Computed values

[DFT (PBEsol)] WAlAs [I4mm]: cell parameter a = 3.283 Å, cell parameter along the c axis = 8.285 Å, crystallographic density Dx = 10.63 g/cm3, average nearest-neighbor distance = 2.656 Å, smallest interatomic separation = 2.639 Å
[DFT (PBEsol)] orthorhombic IrTiSi [Pnma, orthorhombic], point defect Vac_Ir (q = 0), 24-atom cell (remark: doubtful: the average over energy may be far from the value at the Fermi level itself, and can even change the other way): density of states within about 0.4 eV of the Fermi energy = 0.682 states/eV per atom
[DFT (PBE)] beta-Si3N4 [P63/m], neutral H interstitial, 28-atom cell: maximum atomic displacement in the host lattice = 0.143 Å
[rev-vdW-DF2] IrRuSi2, (110) surface slab, about 15 Å thick: E_vac − EF = 5.03 eV
[PET-OMat-S (machine-learned potential)] Ga4AlAs4Sb [Imm2]: compression modulus = 57 GPa
[DFT (PBEsol)] ZrGeSi4N8 [F-43m]: cell volume per atom = 9.4 A^3/atom
[DFT (PBEsol)] NbN (niobium mononitride), (11-20) surface slab, about 9 Å thick, with Sc for the outermost Nb: average nearest-neighbor distance = 2.141 Å, thickness t measured between outermost atomic centres = 7.319 Å, first-neighbor distance from a substitutional site to the film's host atoms = 2.056 Å
[DFT (PBEsol)] marcasite-type ruthenium diarsenide(100), 5.4 Å film: average nearest-neighbor distance = 2.357 Å, film thickness measured between the outermost atomic centers = 4.492 Å, smallest interatomic separation = 2.346 Å